DFT results

| Formula | Space group | System | Method | Remark | Energy of substitution [eV] |
|---|---|---|---|---|---|
| FeZrBr₆ | C2/m, no. 12 | Cr dopant on a Fe site, 1 of 4 replaced | LDA | doubtful: it includes the strain energy of another functional's geometry | -0.5 |
| Pt3Al | P4/mbm | In substituting for Al, 1 in 8 | PBEsol | - | 1.6 |